DFT (PBEsol) predicts that TaRu3Ga2 (space group P4/mmm) has a lowest optical phonon frequency at Γ (imaginary shown as negative) of 83.03 cm-1.
WC gives SrYSi4 (space group I-4m2) (lattice parameters set to SrYAl4 values) a DOS within ~0.2 eV of E_F of 0.404 states/eV per atom.
r2SCAN meta-GGA gives Cd2ZnTe3 (space group P3m1) (+0.5% equibiaxial strain in (0001)) a strain energy of 0.392 meV atom⁻¹ and a mean in-plane stress (negative in compression) of 0.380 GPa.
DFT-LDA gives HfAgCuIn (space group F-43m) (remark: without LO-TO splitting) an ω_max(Γ) of 159 cm-1.